HSE06 run on In4HgSeTe2 in P2/m, Sb_Hg, on 1 of 4 sublattice sites finished: density of states within about 0.4 eV of the Fermi level = 0.309 states/eV per atom
revTPSS run on PtPdSi in P4/nmm finished: density of states within about 0.4 eV of the Fermi level = 0.218 states/eV per atom
GGA-PBEsol run on La5Ir2Sb in Fmmm finished: density of states within about 0.4 eV of the Fermi level = 0.918 states/eV per atom
LDA run on HfTi3C2N2 in P4/mmm finished: density of states within about 0.4 eV of the Fermi level = 0.316 states/eV per atom